Simulation summary

1. pristine GaN(10-10), surface N atom (bonded to H and 3 Ga; level with the adsorbate-free surface's top heavy atom) beside reacted hexafluoroacetylacetone (enol) (split into C5HF6O2 (on Ga and N) and H (on N)), adsorbed at an areal density of 1.01/nm²: r2SCAN ΔSCF on r2SCAN+rVV10 geometries (remark: its lab check passed, but had no case like this; other products may be lower) binding energy E_b of the nitrogen 1s level with respect to the vacuum level of the surface without adsorbates (calibrated to one measured line) 403.05 eV, E_B(N 1s) − E_B(substrate N 1s) 1.26 eV, initial-state contribution to the substrate-referenced nitrogen 1s binding-energy shift 0.63 eV, screening component of the substrate-referenced nitrogen 1s binding-energy shift 0.63 eV
2. NH/TiN(111) (1 ML, bulk-continuation N sites), surface N atom (bonded to H and 3 Ti, and to Zn of the adsorbate; 0.1 Å above the adsorbate-free surface's top heavy atom; one of 2 alike) beside the adsorbed product of the step N-H* + ZnEt2 → N-ZnEt* + C2H6, adsorbed at an areal density of 1.08/nm²: r2SCAN ΔSCF on r2SCAN+rVV10 geometries (remark: its lab check passed, but had no case like this; an idealized termination; the product may have lower forms) E_B(N 1s) (E_F = 0, calibrated to one experimental line) 396.88 eV, E_B(N 1s) − E_B(substrate N 1s) -0.34 eV, initial-state contribution to the substrate-referenced nitrogen 1s binding-energy shift -0.82 eV, screening component of the substrate-referenced nitrogen 1s binding-energy shift 0.48 eV
3. clean (001)-oriented monoclinic HfO2 surface, N atom (in C10H30N5Ta; bonded to 2 C and Ta; one of 3 alike) of reacted Ta(NMe2)5 (split into C8H24N4Ta (on Hf and O) and C2H6N (on Hf)), adsorbed at an areal density of 0.95/nm²: r2SCAN ΔSCF on r2SCAN+rVV10 geometries (remark: its lab check passed, but had no case like this; the surface is metastable, as it has a lower form; includes a rearrangement of the slab; other products may be lower) binding energy E_b of the nitrogen 1s level with respect to the vacuum level of the surface without adsorbates (calibrated to one measured line) 403.37 eV
4. (0001) surface of β-Si3N4 with NH2 and NH coverages of 6.0 and 6.0 nm⁻², surface N atom (bonded to 2 H and Si, and to Ni of the adsorbate; 0.1 Å below the adsorbate-free surface's top heavy atom; one of 2 alike) beside the adsorbed product of the step N-H* + NiCp2 → N-Ni(C5H5)* + CpH, adsorbed at an areal density of 0.67/nm²: HSE06 ΔSCF on r2SCAN+rVV10 geometries (remark: its lab check passed, but had no case like this; the product may have lower forms) binding energy E_b of the nitrogen 1s level with respect to the vacuum level of the surface without adsorbates (calibrated to one measured line) 402.63 eV, E_B(N 1s) − E_B(substrate N 1s) 2.20 eV
5. α-cristobalite SiO2(101) with 4.9 NH2 per nm², surface N atom (bonded to 2 H and Si, and to Al of the adsorbate; donating an H bond to N; 0.4 Å below the adsorbate-free surface's top heavy atom) beside the adsorbed product of the step N-H* + AlCl3 → N-AlCl2* + HCl, coverage 0.61 per nm²: HSE06 ΔSCF on r2SCAN+rVV10 geometries (remark: its lab check passed, but had no case like this; one of several forms of this termination; the surface is metastable, as it has a lower form; the product may have lower forms) binding energy E_b of the nitrogen 1s level with respect to the vacuum level of the surface without adsorbates (calibrated to one measured line) 404.54 eV
6. silicon (100) surface (2×1) whose dimers each carry one hydrogen atom and one NH2 group, with all the groups on the same side of the row, surface N atom (bonded to 2 H and Si, and to Al of the adsorbate; donating an H bond to N; 0.1 Å below the adsorbate-free surface's top heavy atom) beside intact adsorbed AlMe3, adsorbed at an areal density of 0.85/nm²: PBEsol ΔSCF on r2SCAN+rVV10 geometries (remark: its lab check passed, but had no case like this) binding energy E_b of the nitrogen 1s level with respect to the vacuum level of the surface without adsorbates (calibrated to one measured line) 403.11 eV
7. monoclinic HfO2(010) between TiN(001) electrodes with 3.7 more O per nm², N atom (bonded to 5 Ti at 2.09 to 2.27 Å and 1 La at 2.87 Å; bonded to the added La; in the electrode's outer plane) at La on Hf's site (2.8 Å into the monoclinic HfO2(010) from the electrode's outer plane) in a stack: r2SCAN ΔSCF (remark: atoms' shifts narrowly missed their lab check; one small model of the interface) N 1s core-electron binding energy (CEBE) from the Fermi level, with one-line calibration to experiment 396.65 eV, ΔBE of N 1s (reference: mean line inside the electrode, defect absent) -0.52 eV
8. bare Cu(100) surface, N atom (bonded to 3 H, and to Cu of the surface) of intact adsorbed NH3, adsorbed at an areal density of 0.99/nm²: PBEsol ΔSCF on r2SCAN+rVV10 geometries E_B(N 1s) (E_F = 0, calibrated to one experimental line) 400.11 eV
9. (0001)-oriented hexagonal La2O3 with a hydroxylated surface carrying 10.0 OH sites per nm², N atom (in C9H24HfN3; bonded to 2 C and Hf; accepting an H bond from O; one of 3 alike) of the adsorbed product of the step O-H* + Hf(NEtMe)4 → O-Hf(NEtMe)3* + HNEtMe, adsorbed at an areal density of 0.83/nm²: HSE06 ΔSCF on r2SCAN+rVV10 geometries (remark: its lab check passed, but had no case like this; one of several forms of this termination; the surface is metastable, as it has a lower form; the product may have lower forms; a little less sure, as it converged slowly) binding energy E_b of the nitrogen 1s level with respect to the vacuum level of the surface without adsorbates (calibrated to one measured line) 401.29 eV
10. bixbyite (Ia-3) In2O3 with a hydroxylated (111) face carrying bridging OH at an areal density of 3.4 nm⁻², N atom (in C4H13N2OSn; bonded to 2 C and Sn; accepting an H bond from O) of the adsorbed product of the step O-Sn(NMe2)3* + H2O → O-Sn(NMe2)2(OH)* + HNMe2 (earlier: Sn(NMe2)4 binds at O-H and loses NMe2 as HNMe2), adsorbed at an areal density of 0.56/nm²: r2SCAN ΔSCF on r2SCAN+rVV10 geometries (remark: its lab check passed, but had no case like this; the product may have lower forms) binding energy E_b of the nitrogen 1s level with respect to the vacuum level of the surface without adsorbates (calibrated to one measured line) 402.68 eV
11. bare cubic TaN(100), distorted, N atom (bonded to C and W) of intact adsorbed W(NtBu)2(NMe2)2, coverage 0.65 per nm²: RPBE ΔSCF on r2SCAN+rVV10 geometries (remark: its lab check passed, but had no case like this; the thin slab distorts; the surface is metastable, as it has a lower form; the slab is probably too thin, so it may be 0.4 eV off; at best metastable, as a reacted form is lower; a bond of the surface opens) E_B(N 1s) (E_F = 0, calibrated to one experimental line) 396.86 eV, E_B(N 1s) − E_B(substrate N 1s) -1.59 eV
12. bare Ir(111) surface, N atom (bonded to H and 2 C, and to Ir of the surface) of intact adsorbed HNEtMe, adsorbed at an areal density of 0.98/nm²: RPBE ΔSCF on r2SCAN+rVV10 geometries (remark: its lab check passed, but had no case like this) E_B(N 1s) (E_F = 0, calibrated to one experimental line) 399.78 eV
13. bare Ta(110) surface, N atom (in C6H18N3Ti; bonded to 2 C and Ti) of the adsorbed product of the step Ti(NMe2)4 → Ti(NMe2)3* + NMe2*, adsorbed at an areal density of 0.81/nm²: PBEsol ΔSCF on r2SCAN+rVV10 geometries (remark: its lab check passed, but had no case like this; the product may have lower forms) E_B(N 1s) (E_F = 0, calibrated to one experimental line) 398.17 eV
14. bare C54-TiSi2(001), N atom (bonded to 2 C and Zr, and to Ti of the surface; one of 3 alike) of intact adsorbed ZrCp(NMe2)3, coverage 0.64 per nm²: RPBE ΔSCF on r2SCAN+rVV10 geometries (remark: its lab check passed, but had no case like this; the thin slab distorts; the surface is metastable, as it has a lower form; at best metastable, as a reacted form is lower) E_B(N 1s) (E_F = 0, calibrated to one experimental line) 398.77 eV
15. nitrided SiO2 on 4H-SiC(11-20), N atom (bonded to 1 H at 1.03 Å and 3 Si at 1.84 to 1.90 Å; bonded to the added H; 0.8 Å into the 4H-SiC from the interface) at interstitial H (charge +1; 0.1 Å into the amorphous SiO2 from the interface) in a stack: r2SCAN ΔSCF on HSE06 geometries (remark: atoms' shifts narrowly missed their lab check; one small model of the interface) N 1s core-electron binding energy (CEBE) from the 4H-SiC VBM, with one-line calibration to experiment 399.34 eV
16. hydroxyl-terminated wurtzite ZnO(0001) with bridging OH at a surface density of 5.6 nm⁻², N atom (in C8H24N4Ta; bonded to 2 C and Ta; N-C 1.44 to 1.46 Å, N-Ta 2.10 Å; one of 2 alike) of the adsorbed product of the step O-H* + Ta(NMe2)5 → O-Ta(NMe2)4* + HNMe2, adsorbed at an areal density of 0.92/nm²: PBEsol ΔSCF on r2SCAN+rVV10 geometries (remark: its lab check passed, but had no case like this; the slab has an unscreened polarization field; the slab's own field lowers the top's lines by roughly 0.2 eV against the substrate's; the product may have lower forms) binding energy E_b of the nitrogen 1s level with respect to the vacuum level of the surface without adsorbates (calibrated to one measured line) 400.55 eV